DFT results

Br$_3$Sn (C2/m) by rVV10 (remark: without LO-TO splitting) => maximum zone-center phonon frequency (no LO-TO splitting) 244 1/cm
AlLaN$_4$Sc$_2$ (Pmmm) by HSE06 (remark: without LO-TO splitting) => maximum zone-center phonon frequency (no LO-TO splitting) 673 1/cm
Lu$_2$Ni$_3$Ru (R-3m), -2.4% biaxial strain parallel to (10-10) by r2SCAN (remark: without LO-TO splitting) => maximum zone-center phonon frequency (no LO-TO splitting) 306 1/cm
CdSSe$_2$TeZn$_3$ (P1), +1.6% strain along [001], no Poisson relaxation by PBEsol (remark: without LO-TO splitting) => maximum zone-center phonon frequency (no LO-TO splitting) 283 1/cm
Al$_4$CuPtSc$_2$ (Amm2) by PBEsol (remark: without LO-TO splitting) => maximum zone-center phonon frequency (no LO-TO splitting) 391 1/cm
NbCo3Al2 (P4/mmm), at 5 GPa by HSE06 (remark: without LO-TO splitting) => maximum zone-center phonon frequency (no LO-TO splitting) 411 1/cm
In5As3SO2 (Pmm2), +0.8% uniaxial strain along [100] by r2SCAN (remark: without LO-TO splitting) => maximum zone-center phonon frequency (no LO-TO splitting) 509 1/cm
cesium azide (CsN$_3$) (R-3m) by PBEsol (remark: without LO-TO splitting) => maximum zone-center phonon frequency (no LO-TO splitting) 2131 1/cm [measured: CsN3 (I4/mcm): highest zone-centre phonon 2022 cm⁻¹ (azide antisymmetric stretch (nu3), infrared active)]
CaHgO$_2$ (P6$_3$/mmc) by r2SCAN+D3(BJ)-ATM (remark: without LO-TO splitting) => maximum zone-center phonon frequency (no LO-TO splitting) 741 1/cm
O$_6$Pb$_2$SbY (C2/m), shear strain of +3% between the [001] and [010] directions by HSE06 (remark: without LO-TO splitting) => maximum zone-center phonon frequency (no LO-TO splitting) 752 1/cm
ordered Zn$_{0.5}$Cd$_{0.5}$O (P4/mmm), +3.6% [001] uniaxial strain by PBEsol (remark: without LO-TO splitting) => maximum zone-center phonon frequency (no LO-TO splitting) 427 1/cm
Ag$_2$Au$_2$Se$_4$Th (C2/m) by PET-MAD-S 1.6 (machine-learned potential) (remark: without LO-TO splitting) => maximum zone-center phonon frequency (no LO-TO splitting) 186 1/cm
AgAuZn$_2$Zr$_2$ (P-6m2), under 2.5 GPa by PET-MAD-S 1.6 (machine-learned potential) (remark: without LO-TO splitting) => maximum zone-center phonon frequency (no LO-TO splitting) 226 1/cm
Hg$_3$S$_2$Te$_2$Zn (Pmm2), -2.4% biaxial strain parallel to (001) by r2SCAN (remark: without LO-TO splitting) => maximum zone-center phonon frequency (no LO-TO splitting) 264 1/cm
InPtTiZn (F-43m) by r2SCAN (remark: without LO-TO splitting) => maximum zone-center phonon frequency (no LO-TO splitting) 183 1/cm
HfPd$_5$ (Cmmm), at the lattice parameters of VPd$_5$ by r2SCAN (remark: without LO-TO splitting) => maximum zone-center phonon frequency (no LO-TO splitting) 232 1/cm